Q: What does DFT (LDA) give for La3SnSb2 in Immm (remark: doubtful: it includes the strain energy of another functional's geometry)?
A: The E_f is -0.99 eV/atom.

Q: What does PET-OMAD-S (machine-learned potential) give for rhombohedral Ga₇N₃Sb₄ in R3?
A: The E_f is -0.04 eV/atom.

Task: estimate the DFT-PBEsol result for tetragonal AgAlCd₂S₄ in I4̄2m.
Answer: E_f -0.71 eV/atom

Q: What does PET-OMat-S (machine-learned potential) give for orthorhombic CrFe₁₀Pd₄V in Cmmm (remark: doubtful: it relaxed to a cell whose proportions differ from the given one's by over 8%)?
A: The E_f is 0.03 eV/atom.

Q: What does DFT-r2SCAN give for rhombohedral Au₃GeSc₄ in R3̄m?
A: The E_f is -0.85 eV/atom.

Task: estimate the DFT-r2SCAN result for tetragonal AuCsO in I4/mmm.
Answer: E_f -0.95 eV/atom

Q: What does r2SCAN+SOC give for rhombohedral Ir₆Ta₇ in R3̄m (remark: doubtful: it includes the strain energy of another functional's geometry)?
A: The E_f is -0.59 eV/atom.

Q: What does DFT-HSE06 give for Fe2CoGe in F-43m (remark: doubtful: it includes the strain energy of another functional's geometry)?
A: The E_f is -0.07 eV/atom.

Q: What does DFT-PBEsol give for La4AlIn3O4 in I4mm?
A: The E_f is -2.09 eV/atom.

Task: estimate the PET-OMat-S (machine-learned potential) result for trigonal As₂LaLi₃ in P3̄m1.
Answer: E_f -1.02 eV/atom

Q: What does DFT-r2SCAN give for tetragonal Ge₂Pd₇Sn in I4/mmm?
A: The E_f is -0.50 eV/atom.

Q: What does DFT-HSE06 give for cubic I₆Rb₂Ru in Fm3̄m (remark: doubtful: it includes the strain energy of another functional's geometry)?
A: The E_f is -0.89 eV/atom.